Compound	Space group	Case	Functional	Remark	Result
gas-phase ligand exchange Mo((CH3)3CN)2(N(CH3)2)2 + AlH3 → MoH((CH3)3CN)2(N(CH3)2) + AlH2(N(CH3)2)	-	-	PBE0-D3(BJ)//ωB97X-D3(BJ)	not checked against measurements	enthalpy of reaction at 298 K -39.6 kJ mol⁻¹
Ge atom inserted into amorphous Si2N2O	-	charge: 0, configurational average over supercells	r2SCAN	not checked against measurements; a learned potential made the glass; a lower path may be missing; the guest binds to a flaw of the glass in some cells	E_m for migration 10 Å away from the lowest-energy site 3.49 eV
V2N	P-31m	Os diffusing by the vacancy mechanism, replacing vanadium, with a vanadium-site vacancy as its partner	optB86b-vdW on r2SCAN geometries	the same calculation in r2SCAN missed its lab check	Q at fixed vacancy concentration 2.40 eV
(0001) surface of AlN, three quarters of its topmost aluminum atoms capped by OH and the remainder by H2O, following adsorption of 6.0 HF per square nanometer	-	removal of one surface atom as NH3(g), lateral cell area of 1.00 nm²	RPBE//r2SCAN+rVV10	not checked against measurements; a rebuilt layer, which a real surface needn't reach; an upper bound; the polar slab has an unscreened field; the starting surface has a lower form	lowest removal energy found among the sites, with any ligands supplied by the surface 0.08 eV
clean (001) face of HfO2 in the monoclinic phase	-	C atom (bonded to H, O and 2 C) of intact adsorbed AlMe2(OiPr), areal coverage of 0.95 per square nanometer	PBEsol ΔSCF on r2SCAN+rVV10 geometries	not checked against measurements; the surface is metastable, as it has a lower form; at best metastable, as a reacted form is lower; a bond of the surface opens	C 1s core-level shift with respect to C bound to H, O and 2 C in gas-phase dimethylaluminum isopropoxide 0.17 eV
interstitial O in amorphous In-Ga-Zn oxide (In:Ga:Zn = 1:2:1)	-	at a site where it rests at charge 0 as a peroxide ion, with O bonded to In at 2.11 Å, Zn at 2.11 Å, and O bonded to Ga at 1.85 Å, In at 2.32 Å, Fermi level at the conduction band minimum, against ½O2	DD-PBE0	a learned potential made the glass; not checked against measurements, and a related check on crystals missed; a single hole may be bound too weakly; one site in one model	charged-state formation energy (q = -1) -0.45 eV
ordered Ga0.25Al0.75P	P-43m	Y_{Ga} defect, ordered alloy, elemental reference states for all atomic chemical potentials	r2SCAN with HSE06 band edges	not converged with the cell's size; not checked against measurements	formation energy (E_F = E_g/2) -0.48 eV; stable charge state q at midgap E_F 0.00 e
wurtzite ZnO	-	Ag_{Zn}–H_{i}, energetically preferred configuration in each charge state	DD-r2SCAN	not checked against measurements	lowest principal elastic dipole moment at charge +1 and E_F = E_v (positive sign: defect expands the lattice) 6.9 eV; intermediate principal value of the elastic dipole tensor (positive = expansive) for charge state +1, Fermi level at the VBM 13.9 eV; highest principal component of the elastic dipole tensor, P_max (charge state +1, Fermi level at the valence band maximum, positive for expansion of the host) 16.6 eV
CH3CHCHC(CH3)O* on Al-terminated NiAl(100)	-	-	rev-vdW-DF2	-	d(C_ads–Al_surf), shortest 2.04 Å; d(O_ads–Al_surf), shortest 1.82 Å; longest intra-adsorbate C-C bond length 1.53 Å; d_C–O of the adsorbed species 1.33 Å
H-terminated Si(110) (one H per surface Si atom)	-	etch step Br2(g) → Br (held as an anion, near the surface but with no covalent bond to it) + Br (on a further Si and its neighbour Si), with the surface's Si-Si parted (the first reaction of Br2 near the Si-Si chain bond of (*Si)(*SiH)2SiBr), periodic slab with a lateral area of 1.25 nm²	HSE06-D3(BJ)//r2SCAN+rVV10	its k-points omit Γ, so the gap may be too wide	computed pre-reaction bandgap of the thin slab with surface states 2.51 eV; HOMO level of the slab before the etch step (E_vac = 0) -5.71 eV; pre-reaction lowest unoccupied energy level of the slab with respect to vacuum -3.20 eV; computed electronic band gap of the thin slab in the transition structure, with surface states included 2.03 eV; computed E_g of the thin slab with adsorbed products, surface states included 1.94 eV
Si-terminated bare CoSi2(111) surface (outermost trilayer Si-Co-Si)	-	surface Co atom (bonded to 7 Si, and to Hf of the adsorbate; 0.6 Å below the adsorbate-free surface's top heavy atom; one of 3 alike) beside reacted HfI4 (split into HfI3 (on Co and Si) and I (on Co and Si)), areal coverage of 0.91 per square nanometer	r2SCAN ΔSCF on r2SCAN+rVV10 geometries	its lab check passed, but had no case like this; other products may be lower	Co 2p3/2 binding energy shift relative to the substrate peak -0.09 eV; initial-state contribution to the Co 2p3/2 core-level shift relative to the substrate peak 0.06 eV; final-state (screening) contribution to the Co 2p3/2 binding energy shift from the substrate line -0.15 eV
gaseous MoH(CO)4	-	name: tetracarbonylhydridomolybdenum	binary-encounter-Bethe (BEB) theory on Hartree-Fock orbitals with an ωB97M-V threshold	not checked against measurements; its ionization threshold is unsure	total electron-impact ionization cross section at 10 eV 0.530 Å²
bare W(110)	-	C atom (in C5H13O2Si; bonded to 2 H and 2 C) of reacted Si(nPr)(OMe)3 (split into C5H13O2Si (on W) and CH3O (on W)), coverage 0.67 per nm²	r2SCAN ΔSCF on r2SCAN+rVV10 geometries	its lab check passed, but had no case like this; other products may be lower; a charge-transfer final state, so the main line may lie higher	BE(C 1s) relative to the Fermi edge with single-line experimental calibration 284.95 eV
O_i in the interface region of Al2O3 on Ga-terminated GaAs(001)	-	2.4 Å into the GaAs from interface 2, the lower cation-terminated (001) face of GaAs against Al2O3, bonded to 1 As + 1 Ga at charge 0, bonded to 4 Ga at charge -2	HSE06	one site in one model; one charge is only metastable; its depth differs with its charge; this method missed its lab check; includes rebonding	mass-weighted atomic displacement on charge capture or emission, ΔQ (0/-1) 22.6 amu^½ Å
pristine GaAs(110)	-	N atom (bonded to 2 C and Zr; one of 2 alike) of intact adsorbed Zr(NMe2)4, areal coverage of 0.74 per square nanometer	PBEsol ΔSCF on r2SCAN+rVV10 geometries	not checked against measurements	N 1s CLS (reference: N coordinated to 2 C and 1 Zr in a free Zr(NMe2)4 molecule) 0.31 eV
uncharged aqueous species [Hf(C6H5O)(OH)3(H2O)2]	-	distorted octahedral, singlet, ligand bound by 1 phenolic O; ligand, in any protonation state: phenolate	ωB97M-V/SMD//B3LYP-D4 with no outer waters	-	Wiberg bond order from Hf to the ligand's phenolic O 0.66; lowest Hf–OH Wiberg bond index 0.78; largest Hf–hydroxide Wiberg bond order 0.83; lowest Hf–H2O bond order (Wiberg) 0.28; largest Hf–O(water) Wiberg bond index 0.30
Sr:Hf0.75Zr0.25O2 in the antipolar Pbca phase, 6.25 cation% Sr, with compensating V_O on 3.12% of O sites	-	no applied stress, one SQS realization with cell contents Hf23Zr7Sr2O62	r2SCAN	not checked against measurements	relative energy with respect to the ferroelectric Pca2_1 phase -24.5 meV per formula unit
3C-SiC	-	C_{Si}–C_{Si}, energetically preferred configuration in each charge state	r2SCAN	not checked against measurements	lowest principal elastic dipole moment at charge +2 and E_F = E_v (positive sign: defect expands the lattice) -27.8 eV; intermediate principal value of the elastic dipole tensor (positive = expansive) for charge state +2, Fermi level at the VBM -25.5 eV; highest principal component of the elastic dipole tensor, P_max (charge state +2, Fermi level at the valence band maximum, positive for expansion of the host) -7.9 eV
clean Rh(111) surface	-	surface Rh atom (bonded to H and 9 Rh, and to S of the adsorbate; 0.1 Å above the adsorbate-free surface's top heavy atom) beside reacted MeSH (split into CH3S (on Rh) and H (on Rh)), areal coverage of 1.01 per square nanometer	r2SCAN on r2SCAN+rVV10 geometries	other products may be lower	Bader charge on Rh in the ground state 0.06 e; atoms-in-molecules (AIM) charge on Rh with the core vacancy present and its charge counted -0.06 e
ZrF4 (amorphous)	-	reaction Zr* + 4 F* + H2(g) → Zr vacancy + ZrHF3(g) + HF(g) at a top Zr atom (originally bonded to 6 F), lateral cell area of 1.39 nm²	ωB97M-V//r2SCAN+rVV10	r2SCAN+rVV10 missed its lab check on which materials etch; one site of one small amorphous model	net reaction energy per atom removed 5.09 eV
single cobalt adatom on Mo(110) whose surface layer is a quarter Ru	-	-	r2SCAN+rVV10	this method missed its lab check on metal adatoms; functionals disagree on its spin; the added element's arrangement is assumed	adsorption energy relative to the free atom (negative = bound) -4.302 eV
SiCl4* → SiCl3* + Cl* on NiSi(111), Ni/Si termination, 1.9 OCH(CH3)CH2NMe2 per nm² precoverage	-	1.54 nm² cell, dmap: 1-dimethylamino-2-propoxide	r2SCAN+rVV10//rev-vdW-DF2	the same calculation in rev-vdW-DF2 missed its lab check on clean surfaces' barriers; the layer has a lower arrangement that the search missed; DFT didn't follow the whole path	forward barrier E_a,fwd, referenced to the adsorbed reactant 0.28 eV; saddle-point energy with respect to the gaseous reactant -0.18 eV
hydrogenated amorphous silicon carbonitride (SiCN:H) with 21% H (modelled as Si46N32C26H28)	-	reaction Si-H + HCl → Si-Cl + H2 of one molecule with one Si-H bond, at the bond with the lowest transition state found	PBE0-D3(BJ) on r2SCAN+rVV10 geometries	barely checked against measurements; the glass is a bond-switching model; this glass's gap and easiest reactions may be those of defects; probably about 0.2 eV too low, to judge by coupled cluster on molecules	barrier to reaction from the molecule's energetically most favourable state beside the bond 1.10 eV
a-In–Ga–Zn–O with cation ratio In:Ga:Zn = 3:1:1	-	O atom (bonded to 4 In; 3.18 Å from the defect) at an O vacancy with one H 2.8 Å away (charge -1; as H on metal; the missing O was bonded to 3 In; the metals nearest to the vacant site are In at 1.6 Å, In at 1.8 Å, In at 2.3 Å, In at 3.2 Å and Ga at 3.6 Å)	r2SCAN	such values missed their lab check; a learned potential made the glass; it may ionize in a larger cell; metals trap two of the electrons, and in HSE06 such forms are almost never as stable as charge +1	NQCC C_Q for ¹⁷O 1.68 MHz; electric field gradient asymmetry parameter 0.24
amorphous In-Ga-Zn oxide (In:Ga:Zn = 1:1:4)	-	O atom (bonded to 1 In and 3 Zn; 3.31 Å from the defect) at an O vacancy (charge +2; the missing O was bonded to 1 In and 3 Zn; nearest metals Zn at 1.8 Å, Zn at 2.0 Å, Zn at 2.2 Å, In at 2.4 Å and Ga at 3.5 Å)	LAK on r2SCAN geometries	such values missed their lab check; a learned potential made the glass; the sign means little, as η is near 1	NQCC C_Q for ¹⁷O -1.88 MHz
cyclic adsorbate CH(SiH)CHCHCHCH on the Si termination of HfSi(210) (lattice constants a > c > b)	-	-	rev-vdW-DF2	-	longest intra-adsorbate C-C bond length 1.49 Å
alpha-SnO	P4/nmm	N_{O}–V_{O}, charge state +1, C1 symmetry	HSE06 at r2SCAN's lattice	-	⟨d(N–Sn)⟩ over 2 Sn neighbors of the defect N 2.147 Å
reaction Ru(C2H5)Cp(CO)2* → Ru(C2H5)(CO)2* + (Cp)* on Ru(10-15) precovered with 11.8 H per nm²	-	simulation cell of 1.69 nm² in the surface plane	harmonic transition-state theory on optB88-vdW//rev-vdW-DF2	the same calculation in rev-vdW-DF2 missed its lab check on clean surfaces' barriers; the barrier may be too high, as the path starts above the reactants' lowest state; DFT didn't follow the whole path; may be too fast, as any rise to the separated fragments isn't counted	log10(k_1/s⁻¹), forward step, T = 200 °C 1.4; log10(k_1/s⁻¹), forward step, T = 300 °C 3.4; log10(k_1/s⁻¹), forward step, T = 400 °C 4.8; log10(s_r) at 300 °C, with s_r the reactive sticking coefficient without blocking by the layer -0.1
Al,Ti-codoped polar orthorhombic (Pca2_1) Hf0.5Zr0.5O2 with Al on 6.25% and Ti on 3.12% of the cation sites and compensating vacancies on 1.56% of the O sites	-	no applied stress, one SQS realization with cell contents Zr15Hf14Al2TiO63	r2SCAN+rVV10	not checked against measurements; uncertain, as one strain is very soft	arithmetic mean of the Voigt and Reuss bulk moduli 196 GPa; Hill-averaged shear modulus 89 GPa
bixbyite In2O3	-	Zn_{In} defect, In site surrounded by 6 O atoms averaging 2.19 Å away, m_tot(q = 0) = 1 μB, m_tot(q = -1) = 0 μB, q = 0 not in its ground-state configuration	HISS + one-dimensional multiphonon theory with HSE06 coupling	the same atoms are lower as another defect; the carrier changes its orbital on the way; other routes probably dominate; such values missed their lab check badly, and real capture can be far faster	direct non-radiative multiphonon capture cross-section for electrons at room temperature, defect initially in charge state 0 1.7e-20 cm²
clean (-111) face of ZrO2 in the monoclinic phase	-	surface Zr atom (bonded to 5 O, and to F of the adsorbate; 0.7 Å below the adsorbate-free surface's top heavy atom) beside the adsorbed product of the step WF5* → WF4* + F* (earlier: WF6 dissociates at its bond to F), areal coverage of 0.75 per square nanometer	HSE06 ΔSCF on r2SCAN+rVV10 geometries	its lab check passed, but had no case like this; its calibration, in a metal, may not carry over; the product may have lower forms; less sure for a transition metal in a compound	binding energy E_b of the zirconium 3d5/2 level with respect to the vacuum level of the surface without adsorbates (calibrated to one measured line) 186.77 eV
a-Ga-Zn-O (cation ratio Ga:Zn = 2:1)	-	Ga atom (bonded to 4 O; 2.74 Å from the defect) at interstitial H (charge -1; as a hydroxyl; nearest metals Zn at 2.3 Å, Ga at 2.4 Å, Ga at 2.5 Å, Ga at 2.7 Å and Ga at 2.8 Å)	r2SCAN	such values missed their lab check; a learned potential made the glass; metals trap two of the electrons; includes a lasting rearrangement of the glass	⁷¹Ga QCC (C_Q) 30.0 MHz; electric field gradient asymmetry parameter 0.77